Calculated properties

compound, symmetry, case, method, remark, result
ScAl7N8, Cm, "Ag_Sc, ordered phase of the alloy", DD-RSH-CAM, less sure for a partly filled d or f shell, E(0/+) - E_VBM 1.90 eV; E_CBM - E(0/+) 4.11 eV; E(-/0) - E_VBM 2.48 eV; E_CBM - E(-/0) 3.53 eV; E(2-/-) - E_VBM 3.09 eV; E_CBM - E(2-/-) 2.93 eV
GaSb, F-43m, "intrinsic stacking fault on (111), with 10×10²⁰ free holes per cm³", r²SCAN, -, normal displacement across the fault (positive for expansion) 0.046 angstrom
scission of surface-bound SiCl3CH3 into surface-bound CH3 and SiCl3 on W(110), -, -, optB88-vdW//rev-vdW-DF2, "the same calculation in rev-vdW-DF2 missed its lab check; the path may rise further; only an estimate, as no saddle converged; further bonds break past the saddle", Ea from the adsorbed reactant 0.09 eV; ETS relative to the gas-phase reactant -0.60 eV
ordinary-density a-SiO2 constructed with a bond-switching algorithm, -, "reaction Si-O + NH3 → Si-NH2 + H-O of one molecule with one Si-O bond, search over bonds of this kind, lowest result", PBE0-D3(BJ) on r2SCAN+rVV10 geometries, the same calculation in r2SCAN+rVV10 missed its lab check on reaction energies; the glass is a bond-switching model, overall reaction energy from the free gas molecule and guest-free glass to the product (negative if downhill) -0.46 eV